DFT results

According to MS2, half-Heusler ZrNiGe [F-43m, #216] has a hole eff. mass (directional harmonic avg.) of 0.576 m_e.
According to LDA, Ra2ZnTeO6 [Fm-3m] has a formation energy per atom of -2.2 eV per atom.
According to r2SCAN, orthorhombic yttrium aluminum boride YAlB [Cmcm, #63] has an intrinsic resistivity at 300 K of 25 micro-ohm cm.
According to r2SCAN, monoclinic intermetallic Pd3AgAuSn [Pm, #6] has a mass per unit volume of 12.41 g cm⁻³, a mean NN distance of 2.774 Å, a mean interatomic distance between silver and its 12 nearest neighbouring atoms of 2.872 Å and a mean interatomic distance between gold and its 12 nearest neighbouring atoms of 2.873 Å.